tetragonal (P42/nmc) Hf0.5Zr0.5O2 with Ca on 3.12% of the cation sites and compensating vacancies on 1.56% of the O sites, clamped to the polar phase's (111) plane at -2% biaxial strain, in its own lowest orientation, one quasi-random Zr16Hf15CaO63 cell / LDA (remark: not checked against measurements; the tetragonal cell is distorted, and is tetragonal only on average) / computed band gap (counting any defect levels): 3.9 eV
P-doped wurtzite Al0.67Sc0.33N (8.33% anion substitution), σ = 0, single SQS configuration, Al32Sc16P4N44 / HSE06 on r2SCAN+rVV10 geometries (remark: this method missed its lab check) / computed band gap (counting any defect levels): 2.9 eV
180° ferroelectric domain wall parallel to (010) in the polar orthorhombic (Pca2_1) phase of HfO2, half-unit-cell shift of the polar layers, tetragonal pattern preserved, +2% biaxial strain transverse to the polar axis / r2SCAN+rVV10 (remark: not checked against measurements) / computed band gap (of a single domain, on the supercell's k-mesh): 5.0 eV / computed band gap (with the walls, on the supercell's k-mesh): 4.9 eV / valence band edge relative to a single domain's: 0.08 eV / conduction band edge relative to a single domain's: 0.00 eV
Pca21-phase HfO2 with scandium on 6.25% of its cation sites, 1.56% of its O sites vacant to compensate and a further 3.12% vacant without compensation, stress-free, single Hf30Sc2O61 special quasirandom structure, collective polarization reversal through the nonpolar tetragonal intermediate / HSE06 on r2SCAN+rVV10 geometries / computed band gap (at the transition state): 2.3 eV
Pca2₁ HfO2 with 3.12% Ca on cation sites, compensated by vacancies on 1.56% of O sites, (001) film, -1% epitaxial strain, one Hf31CaO63 SQS supercell / GGA-PBEsol (remark: not checked against measurements) / computed band gap (counting any defect levels): 3.7 eV
Sc-doped wurtzite AlN with Sc on 33.3% of cation sites, (0001) film, -1% epitaxial strain, one Al32Sc16N48 SQS supercell / r2SCAN+rVV10 (remark: the same calculation in HSE06 missed its lab check) / computed band gap (counting any defect levels): 3.9 eV
zb-GaN:Zn,Si with Zn on 25% and Si on 25% of cation sites, σ = 0, single SQS configuration, Ga24Zn12Si12N48 / GGA-PBEsol (remark: the same calculation in HSE06 missed its lab check) / computed band gap (counting any defect levels): 1.3 eV
Pca2₁ ZrO2 with 3.12% Ba on cation sites, compensated by vacancies on 1.56% of O sites, (111) thin film, in-plane biaxial strain -2%, one Zr31BaO63 quasirandom supercell, homogeneous ferroelectric switching along the polar/spacer layer-exchange path / HSE06 on r2SCAN+rVV10 geometries / computed band gap (at the transition state): 5.3 eV